First-principles data

[r2SCAN+rVV10] isolated slab of 6 cation layers cleaved from bulk rutile TiO2 (P42/mnm) along the (110) plane, 2×1 cell, bare, 2 Nd_Ti + 1 V_O per 38 Å² cell, dopants in the second cation layer (remark: not checked against measurements): solution energy (taking up hexagonal Nd2O3 and giving off rutile TiO2) = 0.604 eV per Nd, change on doping in the vacuum-level step (face near the dopants minus far face) = 0.17 eV
[LDA on r2SCAN+rVV10 geometries] freestanding ZrO2 membrane with (101) faces and 6 cation layers, derived from the tetragonal P42/nmc polymorph, both faces clean, 1 O vacancy and 2 substitutional Nd (Zr site, mid-film) per 45 Å² cell, (hkl) in the 3.6 × 3.6 × 5.2 Å setting (remark: not checked against measurements; the doped film is only metastable; includes a rearrangement of a face): solution energy (taking up hexagonal Nd2O3 and giving off monoclinic ZrO2) = -0.148 eV per Nd, magnitude of the change on doping in the vacuum-level step = 0.48 eV